Calculated properties

With DFT-HSE06, we obtain for YNi2GeP in I4mm a near-Fermi-level density of states (DOS, window half-width ≈ 0.4 eV) of 0.318 states/eV per atom. Calculations on Mg3Ir2RhIn3 in P-62m with DFT-r2SCAN yield a near-Fermi-level density of states (DOS, window half-width ≈ 0.4 eV) of 0.379 states/eV per atom. Calculations on the (11-20) surface of Ga2Al2P3As in P3m1 (7.8 Å film) with PET-OMAD-S (machine-learned potential) yield a surface energy σ of 0.8 J/m2. With DFT-HSE06, we obtain for the (110) YMoN3 surface in P21/m (slab thickness = 8.9 Å) a calculated bandgap of 2.4 eV.